Calculated properties

DFT-LDA run on HfSTe, 2D sheet, two monolayers stacked with a 180° twist, tellurium above sulfur finished: electronic density of states near the Fermi level (within about 0.2 eV) = 0.236 states/eV per atom
r²SCAN+D3(BJ) run on tantalum(IV) sulfide, 2D sheet finished: electronic density of states near the Fermi level (within about 0.2 eV) = 0.520 states/eV per atom
rev-vdW-DF2 run on NbS2, sheet, two layers, parallel, S over S finished: electronic density of states near the Fermi level (within about 0.2 eV) = 0.889 states/eV per atom, interlayer binding energy Eb of the two sheets = 0.276 J m-2
DFT-LDA run on niobium diselenide, 2D sheet, two monolayers stacked with a 180° twist, selenium above niobium finished: electronic density of states near the Fermi level (within about 0.2 eV) = 0.884 states/eV per atom
r²SCAN+SOC run on PbGeSe2Te, 2D sheet, parallel bilayer, Se-on-Te stacking finished: electronic density of states near the Fermi level (within about 0.2 eV) = 0.602 states/eV per atom
PW91 run on vanadium ditelluride, 2D sheet, parallel bilayer, Te-on-V stacking finished: electronic density of states near the Fermi level (within about 0.2 eV) = 0.576 states/eV per atom, spin polarization near EF = 4.93 %, largest on-site spin moment = 1.163 Bohr magnetons
r²SCAN+D3(BJ) run on titanium diselenide, 2D sheet, bilayer, parallel stacking, Se over Se finished: electronic density of states near the Fermi level (within about 0.2 eV) = 0.248 states/eV per atom, interlayer binding energy Eb of the two sheets = 0.266 J m-2
DFT-LDA run on SnSTe, 2D sheet, two monolayers stacked with a 180° twist, tellurium above sulfur finished: electronic density of states near the Fermi level (within about 0.2 eV) = 0.390 states/eV per atom
PBE+D2 run on ZrCl, sheet (remark: doubtful) finished: electronic density of states near the Fermi level (within about 0.2 eV) = 0.243 states/eV per atom
DFT-LDA run on IrO2, sheet, two layers, turned 180°, O over O finished: electronic density of states near the Fermi level (within about 0.2 eV) = 0.746 states/eV per atom, interlayer binding energy Eb of the two sheets = 0.290 J m-2
DFT-LDA run on ferrous iodide, 2D sheet, bilayer, parallel stacking, I above subsurface I finished: electronic density of states near the Fermi level (within about 0.2 eV) = 1.299 states/eV per atom, spin polarization near EF = -95.30 %, largest on-site spin moment = 3.377 Bohr magnetons
DFT (PBE) run on ferrous bromide, 2D sheet, double layer, interlayer rotation 180°, Br–Br eclipsed across the interface finished: electronic density of states near the Fermi level (within about 0.2 eV) = 0.861 states/eV per atom, spin polarization near EF = -100 %, largest on-site spin moment = 3.384 Bohr magnetons